Simulation summary

ordered PbS0.25Se0.5Te0.25 (R3m), at 2 GPa by r2SCAN → calculated band gap Eg 0.66 eV
Ba3O8Sb2 (R-3m), +1.2% biaxial strain in the (0001) plane by HSE06 → calculated band gap Eg 4.68 eV
C (Fd-3m), -3% biaxial strain in the (110) plane by TASK → calculated band gap Eg 3.79 eV [observed: unstrained C (diamond, Fd-3m): band gap = 5.5 eV (bulk)]
I6InNa2Y (R3), on the lattice of Na2InBiI6 by LDA → calculated band gap Eg 2.55 eV